Crystal, Space group, Functional, Electron-phonon coupling λ in r2SCAN
BaPtIn3, I4mm, linear response in r²SCAN, 0.46
SrZnAl₃, #107, linear response in r²SCAN, 0.27